Crystal  System  Method  Remark  Result
M-phase (P21/c) HfO2 (010) film with 6 layers of metal ions and vacuum on both sides  with 2 HF taken up on each face per 26 Å² cell  one-shot HSE06 on r2SCAN+rVV10 orbitals and geometries  not checked against measurements; sensitive to the arrangement of H; the k-mesh can miss a band edge  electron affinity from the bulk CBM, averaged over both surfaces 2.53 eV
free-standing rutile (P42/mnm) TiO2(101) slab with 6 cation layers  2×1 cell, with 1 NH3 taken up on each face per 50 Å² cell  one-shot HSE06 on r2SCAN+rVV10 orbitals and geometries  not checked against measurements; sensitive to the arrangement of H; one-shot gaps come out too wide in this compound; the k-mesh can miss a band edge  χ (mean of both faces) 2.38 eV; calculated E_gap (counting any surface states) 4.02 eV
a free-standing (111) film of 4 cation layers cut from polar orthorhombic (Pca21) Hf0.5Zr0.5O2  polar axis c, Hf and Zr in alternate planes, bare  HSE06 on r2SCAN+rVV10 geometries  not checked against measurements; the k-mesh can miss a band edge  electron affinity (EA) based on the bulk conduction band edge, on the face with positive polarisation charge 1.52 eV; electron affinity from the bulk CBM at the negative polar surface 3.14 eV
substrate-free ZrO2 film with a thickness of 8 cation layers, cut parallel to the (101) plane of the polar Pca21 crystal  polar axis c, with 3 × (O added as a peroxide) on each face per 37 Å² cell  one-shot HSE06 on r2SCAN+rVV10 orbitals and geometries  not checked against measurements; the k-mesh can miss a band edge  electron affinity (EA) based on the bulk conduction band edge, on the face with positive polarisation charge 2.22 eV; electron affinity from the bulk CBM at the negative polar surface 4.17 eV
unsupported orthorhombic SnO2(110) film (α-PbO2 type, Pbcn, 4 cation layers)  indexed on a 4.7 × 5.7 × 5.2 Å cell, bare  one-shot HSE06 on r2SCAN+rVV10 orbitals and geometries  not checked against measurements; a one-shot gap may be too wide; the k-mesh can miss a band edge  χ (mean of both faces) 5.52 eV; calculated E_gap (counting any surface states) 2.81 eV
a free-standing (11-20) film of 10 cation layers cut from wurtzite (P63mc) ZnO  with 1 H2O taken up on each face per 29 Å² cell  one-shot HSE06 on r2SCAN+rVV10 orbitals and geometries  not checked against measurements; sensitive to the arrangement of H; the k-mesh can miss a band edge  electron affinity from the bulk CBM, averaged over both surfaces 4.82 eV
a free-standing (11-20) film of 10 cation layers cut from wurtzite (P63mc) GaN  with 1 HF taken up on each face per 29 Å² cell  r2SCAN+rVV10  not checked against measurements; sensitive to the arrangement of H; the k-mesh can miss a band edge  electron affinity from the bulk CBM, averaged over both surfaces 4.73 eV
(-201)-oriented freestanding β-Ga2O3 (C2/m) film 6 cation layers thick  indexed on a 12.2 × 3.0 × 5.8 Å cell, 2×1 cell, with 2 HCl taken up on each face per 45 Å² cell  r2SCAN+rVV10  not checked against measurements; sensitive to the arrangement of H; the k-mesh can miss a band edge  electron affinity from the bulk CBM, averaged over both surfaces 5.74 eV
substrate-free film of 6 cation layers cut parallel to (10-10) from a wurtzite-type AlN crystal (P63mc)  2×1 cell, with 3 HF taken up on each face per 31 Å² cell  one-shot HSE06 on r2SCAN+rVV10 orbitals and geometries  not checked against measurements; some molecules are loosely bound and turn easily; sensitive to the arrangement of H; the k-mesh can miss a band edge  electron affinity from the bulk CBM, averaged over both surfaces 3.48 eV